First-principles data

When zinc blende Al0.75Sc0.25N with Ca on 8.33% of the cation sites and Zr on 8.33% of the cation sites (stress-free, one quasi-random Al28Sc12Zr4Ca4N48 cell) is calculated with DFT (LDA) (remark: not checked against measurements), the total energy difference with respect to the wurtzite phase is 123.3 meV per formula unit.
We ran binary-encounter-Bethe (BEB) theory on Hartree-Fock orbitals with an ωB97M-V threshold on gaseous Cr(CO)4(PH3) (name: tetracarbonyl(phosphine)chromium) (remark: not checked against measurements; its ionization threshold is unsure) and found that its 50 eV total electron ionisation (EI) cross-section is 16.1 Å², its 70 eV total electron ionisation (EI) cross-section is 17.9 Å², its 100 eV total electron ionisation (EI) cross-section is 18.2 Å², its 200 eV total electron ionisation (EI) cross-section is 15.5 Å², its 500 eV total electron ionisation (EI) cross-section is 9.67 Å² and its 1000 eV total electron ionisation (EI) cross-section is 6.01 Å².
When an O atom (bonded to 4 Zn; 2.80 Å from the defect) at an O vacancy (charge 0; the missing O was bonded to 1 In and 2 Zn; nearest metals Zn at 1.2 Å, In at 1.8 Å, Zn at 2.5 Å, Zn at 3.3 Å and Zn at 3.3 Å) in amorphous mixed oxide of indium, gallium and zinc in the atomic proportions 2:1:3 is calculated with DFT (r2SCAN) (remark: such values missed their lab check; a learned potential made the glass), the ¹⁷O quadrupolar coupling constant C_Q is 1.44 MHz and the quadrupolar asymmetry is 0.19.
When Mg on C's site next to a vacancy of C in C (Fd-3m) (charge +1, spin 3/2, about C2h symmetry, nucleus: Mg with 6 C at 2.09 to 2.10 Å, part of the defect, 2.1 Å from the atom with the most spin) is calculated with PBEsol on HSE06 geometries (remark: a state with opposed spins is lower; the ground state is unsure; not a gapped ground state in this method; the isotropic part lacks core polarization), the A_iso(²⁵Mg) is 3.78 MHz and the anisotropic ²⁵Mg hyperfine coupling constant b (A∥ = a + 2b) is 1.64 MHz.
When Cr_{Hf} in HfC (Fm-3m, #225) is calculated with optB86b-vdW on r²SCAN geometries (remark: not checked against measurements), the heat of solution of chromium (references: bulk Cr and bulk Hf) is 3.47 eV.
We ran rev-vdW-DF2//r²SCAN+rVV10 on the etch step (*Si)2CH2 + H(g) → (*Si)CH3 + *Si• (H• breaking the C-Si back bond, from the C side; once the site has reacted with 1 H2) on (000-1)-oriented 4H-SiC in which every outermost carbon atom carries one hydrogen atom (0.98 nm² slab model) (remark: not checked against measurements; on the hexagonally stacked one of this polytype's two terraces) and found that its binding energy of the reactant to the surface (negative if bound) is -0.10 eV and its E_rxn (product minus isolated reactants) is -1.77 eV.
We ran PBEsol on rescaled r²SCAN geometries on a single F atom inserted into amorphous Ru37Ta37N26 (in one cell, at the highest saddle of the easiest endless path, with nearby atoms Ta 2.07, Ta 2.13, Ru 2.14, Ru 2.24 Å away, without zero-point energy) (remark: not checked against measurements; for H in metallic glasses such barriers are mostly above the measured ones; a learned potential made the glass) and found that its activation energy for permeation per atom relative to F2 gas is 0.61 eV and its activation energy for diffusion is 3.00 eV.
We ran r²SCAN+rVV10 on the band of the Si-O stretch of O bonded to three Mo and Si (mixed with the symmetric Mo-O stretch of O bonded to three Mo and Si; one mode per cell) at the reacting site after the step SiMe3(NMe2) → SiMe3* + NMe2* on Mo(110) with a (2×1) half-layer of O in threefold hollows (A_cell = 1.1 nm²) (remark: such values missed their lab check in r2SCAN+rVV10; the product may have lower forms) and found that its harm. freq. is 760 cm-1 and its ω_harm (D in place of H) is 765 cm-1.
We ran HSE06 on r²SCAN geometries on an In atom (bonded to 6 O at 2.13 to 2.33 Å) in amorphous In-Zn-O with In:Zn = 5:1 (non-defective cell, melt-quench realization 4) (remark: such values missed their lab check, which had only other elements; a learned potential made the glass) and found that its quadrupole coupling constant C_Q of ¹¹⁵In is 143 MHz.
We ran rev-vdW-DF2 on an ordered monolayer of the amine C8H19N (R-NH2 → RNH2*, R = octyl) on bare Rh(111) substrate (surface density 4.6 molecules per nm², 2 in each cell) (remark: this kind of calculation missed its lab check) and found that its adlayer thickness from the outermost atom of the uncoated surface to that of the adsorbates, disregarding hydrogen is 10.2 Å.
When interstitial B at the metastable form of the coincidence interface of RuAl(110) with O-terminated α-quartz SiO2(0001) (one solute atom per 1.26 nm², matched at 10:6 surface cells, rotated by 0°, SiO2 strained by 1.1% and -1%) is calculated with RPBE (remark: not checked against measurements; an idealized interface, with no sites tried inside the SiO2; the partner has distorted; the clean interface may be only metastable; it's nearly two separate defects in one place; may depend strongly on the coverage; the host has moments that may be an artifact; the interface was relaxed in a higher electronic state), the ΔE_seg for the preferred segregation site, vs an interstitial site in bulk RuAl (<0 = bound) is -1.97 eV.
When an O atom (bonded to 2 In and 1 Ga; 3.01 Å from the defect) at an O vacancy (charge +2; the missing O was bonded to 4 In; nearest metals In at 2.3 Å, In at 2.5 Å, In at 2.5 Å, In at 3.1 Å and In at 3.6 Å) in amorphous In-Ga-Zn oxide (In:Ga:Zn = 10:1:1) is calculated with LAK on r²SCAN geometries (remark: such values missed their lab check; a learned potential made the glass), the ¹⁷O quadrupolar coupling constant C_Q is 3.74 MHz.
When wurtzite AlN with 16.7% Zn and 16.7% Zr on the cation sublattice ((0001) epitaxial film, +1% biaxial strain, alloy modeled by one Al32Zn8Zr8N48 SQS, polarization reversal of 48 formula units along the lowest path found without constraints) is calculated with DFT (LDA) (remark: not checked against measurements), the switching barrier Eb is 63.7 meV per formula unit.
We ran rev-vdW-DF2 on the band of the O-H stretch of hydrogen-bonded OH bonded to two Al (the higher in wavenumber of 2 such; one mode per cell) at the reacting site after the step O-SiMe3* + AlMe3 → O-AlMe2* + SiMe4 (earlier: SiMe3(NMe2) binds at O-H and loses NMe2 as HNMe2) on (0001)-oriented α-Al2O3 with a hydroxylated surface (15.3 bridging OH sites/nm²) (A_cell = 1.4 nm²) (remark: not checked against measurements; the product may have lower forms) and found that its IR intensity per cell with the field normal to the surface is 68 km/mol.
When Mo substituting for Al at the Σ3 (111)[1-10] symmetric tilt grain boundary in CsCl-type RhAl (most stable site, one solute atom per 0.61 nm²) is calculated with DFT (r2SCAN), the closest Mo-Rh separation at the solute atom is 2.59 Å, the closest Mo-Al separation at the solute atom is 2.83 Å, the magnetic moment of the Mo solute (Hirshfeld) is 1.32 μB and the molybdenum solute atomic volume from Voronoi analysis is 13.8 Å³.
When the reaction Sr-O + H2 → Sr-H + H-O of one molecule with one Sr-O bond in amorphous SrTiO3 (at one 2.48 Å bond picked as typical, with the attacked Sr bonded to 6 O, and the leaving O to 1 Ti and 3 Sr at angles of 99°, 110° and 149° to the bond, with the molecule beside it, before it reacts) is calculated with r²SCAN+rVV10 (remark: a learned potential made the glass; other bonds change too), the d(Sr–O) between the attacked and leaving atoms is 2.50 Å, the distance between the attacked Sr and the attacking H of the molecule is 2.79 Å, the attacking hydrogen–transferred hydrogen separation is 0.75 Å and the leaving O–transferred H separation is 3.12 Å.